Calculated properties

When a neutral oxygen vacancy (site 6 of 6) in orthorhombic O₆ReW (space group Cmmm, orthorhombic) (24-atom host supercell, chemical potentials taken from the elemental phases) is calculated with r2SCAN meta-GGA, the formation energy is 4.05 eV. When a neutral N vacancy in Nb2CN (space group R-3m) (28-atom cell, from the pure elements) is calculated with DFT (PBEsol), the formation energy is 1.52 eV. When a neutral zinc vacancy in tetragonal ZnZr₂ (space group I4/mmm, tetragonal) (Zn-rich case, periodic cell with 27 atoms) is calculated with r2SCAN+rVV10 (remark: doubtful: it includes the strain energy of another functional's geometry), the formation energy is 1.35 eV. We ran PET-OMat-S (machine-learned potential) on a neutral boron vacancy (site 8 of 8) in trigonal ordered W₀.₇₅Mo₀.₂₅B₂ (space group P3m1, trigonal) (48-atom host supercell, chemical potentials taken from the elemental phases) and found that its formation energy is -0.41 eV. We ran rev-vdW-DF2 on a neutral scandium interstitial in trigonal AgGeSc (space group P31m, trigonal) (27-atom host supercell, chemical potentials taken from the elemental phases) (remark: doubtful: it includes the strain energy of another functional's geometry) and found that its formation energy is 2.90 eV. When a neutral molybdenum vacancy (site 2 of 2) in delta-MoN (space group P6₃mc, hexagonal) (N-rich case, periodic cell with 32 atoms) is calculated with PET-OMAD-S (machine-learned potential), the formation energy is 0.28 eV. When a neutral aluminum interstitial in orthorhombic Al₃AsP₂ (space group C222, orthorhombic) (24-atom host supercell, chemical potentials taken from the elemental phases) is calculated with PBE+D3 (remark: doubtful: it includes the strain energy of another functional's geometry), the formation energy is 3.51 eV. When a neutral selenium vacancy (site 3 of 3) in a sheet of ordered As₂S₁.₅Se₁.₅ (30-atom host supercell, chemical potentials taken from the elemental phases) is calculated with DFT (PBE), the formation energy is 1.04 eV. We ran DFT (PBEsol) on neutral palladium on the silicon site (next to 6 Co, 1 Pd and 6 Si) in rhombohedral Co₃PdSi₄ (space group R3, rhombohedral) (32-atom host supercell, chemical potentials taken from the elemental phases) and found that its formation energy is 0.67 eV. When a neutral Sn vacancy (next to 4 Ge) in SnGeSi (space group P3m1) (24-atom cell, from the pure elements) is calculated with PET-OMAD-S (machine-learned potential), the formation energy is 1.96 eV. When a neutral nitrogen interstitial in rhombohedral ordered Sn₁.₅Ge₁.₅N₄ (space group R-3m, rhombohedral) (28-atom host supercell, chemical potentials taken from the elemental phases) is calculated with DFT (PBEsol), the formation energy is 3.33 eV. When a neutral niobium interstitial in orthorhombic Hf₂NbO₈Zr (space group Amm2, orthorhombic) (24-atom host supercell, chemical potentials taken from the elemental phases) is calculated with SevenNet-0 (machine-learned potential), the formation energy is 4.08 eV. When a neutral titanium vacancy in tetragonal Sb₂Ti (space group I4/mcm, tetragonal) (Ti-rich case, periodic cell with 24 atoms) is calculated with SevenNet-0 (machine-learned potential), the formation energy is 1.68 eV. When a neutral germanium interstitial in trigonal Ge (space group P-3m1, trigonal) (36-atom host supercell, chemical potentials taken from the elemental phases) is calculated with Tersoff (force field), the formation energy is 3.92 eV. When a neutral boron vacancy (site 3 of 12) in monoclinic AsB₆Ga (space group C2, monoclinic) (32-atom host supercell, chemical potentials taken from the elemental phases) is calculated with r2SCAN meta-GGA, the formation energy is 2.29 eV. We ran PET-OMat-S+D3(BJ) (machine-learned potential) on neutral aluminum on the arsenic site in tetragonal ordered AlP₀.₈As₀.₂ (space group I-4, tetragonal) (40-atom host supercell, chemical potentials taken from the elemental phases) and found that its formation energy is 3.90 eV. We ran revTPSS on a neutral phosphorus vacancy in filled skutterudite Fe₄LaP₁₂ (34-atom host supercell, chemical potentials taken from the elemental phases) (remark: doubtful: it includes the strain energy of another functional's geometry) and found that its formation energy is 3.37 eV. When neutral hydrogen in an interstitial position in cubic Cl₆PbRb₂ (space group Fm-3m, cubic) (36-atom host supercell, chemical potentials taken from the elemental phases) is calculated with PET-OMat-S (machine-learned potential) (remark: doubtful: the cell's symmetry or starting geometry may have kept it from a lower structure), the formation energy is 2.17 eV. We ran MACE-MPA-0 (machine-learned potential) on neutral hydrogen in an interstitial position in cubic Be₄GaRe (space group F-43m, cubic) (24-atom host supercell, chemical potentials taken from the elemental phases) and found that its formation energy is 0.31 eV. We ran PET-OMat-S+D3(BJ) (machine-learned potential) on a neutral Mo vacancy (site 4 of 4) in Mo4S6TeSe (space group Cm) (24-atom cell, from the pure elements) and found that its formation energy is 4.95 eV. When a neutral molybdenum vacancy in hexagonal MoNiP (space group P-62m, hexagonal) (27-atom host supercell, chemical potentials taken from the elemental phases) is calculated with DFT (PBEsol), the formation energy is 0.77 eV. We ran DFT-LDA on a neutral copper vacancy in orthorhombic AgAlCu (space group Imm2, orthorhombic) (27-atom host supercell, chemical potentials taken from the elemental phases) (remark: doubtful: it includes the strain energy of another functional's geometry) and found that its formation energy is 0.61 eV. We ran DFT (PBE) on a neutral arsenic vacancy in rhombohedral As₂Sn₂Sr (space group R-3m, rhombohedral) (biaxially strained by +1.6% in the (0001) plane, supercell of 35 atoms, pure-element chemical potentials) (remark: doubtful: it includes the strain energy of another functional's geometry) and found that its formation energy is 1.96 eV. When a neutral sulfur vacancy (site 5 of 5) in trigonal ordered MoS₁.₂₅Se₀.₇₅ (space group P3m1, trigonal) (36-atom host supercell, chemical potentials taken from the elemental phases) is calculated with PET-OMAD-S+D3(BJ) (machine-learned potential), the formation energy is 3.48 eV.